First-principles data

DFT-PBEsol predicts that a neutral gold-on-lithium antisite (Au_Li) (next to 4 Ga and 4 Li) in cubic Li₂AuGa (F-43m, #216) (32-site supercell, all Δμ = 0 relative to the elemental phases) (remark: doubtful) has a formation enthalpy of 0.2 eV.